First-principles data

rutile germania (space group P42/mnm), N on the O site adjacent to a missing O atom, charge 0, spin 1/2, about C2v symmetry, nucleus: Ge with 1 N at 1.88 Å and 5 O at 1.90 to 1.98 Å, 6.25 Å from the atom with the most spin; PBEsol on HSE06 geometries (remark: this charge is never the stable one); quadrupole coupling eQVzz/h of ⁷³Ge -13.3 MHz; net spin on the atom (in its Voronoi cell) 0.024 electrons